Q: What does r²SCAN give for the (221) surface of DyTl (space group Pm-3m)?
A: The vacuum work function is 3.6 eV.

Q: What does r²SCAN give for the (010) surface plane of Sc2 Si4 W3 (space group Pnma, No. 62)?
A: The vacuum work function is 4.5 eV.

Q: What does r²SCAN give for the (102) surface of CaIrAl4Si2 (space group P4/mmm)?
A: The vacuum work function is 4.4 eV.

Q: What does r²SCAN give for the (21-31) surface plane of Au3 Ga3 Li1 (space group R-3, No. 148)?
A: The vacuum work function is 3.9 eV.

In the lab, NbSi2 (P6222) shows a work function of 4.18 eV (298 K).
Q: What does r²SCAN give for the (105) surface plane of C11b niobium disilicide (space group I4/mmm, No. 139)?
A: The vacuum work function is 4.3 eV.

Q: What does r²SCAN give for the (21-30) surface plane of In6 Pd1 Sr2 (space group P-3m1, No. 164)?
A: The vacuum work function is 3.4 eV.

Q: What does r²SCAN give for the (011) surface plane of Au6 Cu5 (space group Immm, No. 71)?
A: The vacuum work function is 4.8 eV.

Q: What does r²SCAN give for the (201) surface of Ti2TaSi2 (space group P4/mbm)?
A: The vacuum work function is 4.5 eV.

Task: estimate the r²SCAN result for the (101) surface plane of β-zirconium diantimonide.
Answer: vacuum work function 4.1 eV

Task: estimate the r²SCAN result for the (203) surface plane of Ag2 Ga5 Mg4 (space group P2/m, No. 10).
Answer: vacuum work function 4.1 eV

Q: What does r²SCAN give for the (101) surface plane of Ge3 V5 (space group I4/mcm, No. 140)?
A: The vacuum work function is 4.2 eV.

Task: estimate the r²SCAN result for the (103) surface plane of Ba1 La2 O2 (space group I4/mmm, No. 139).
Answer: vacuum work function 2.6 eV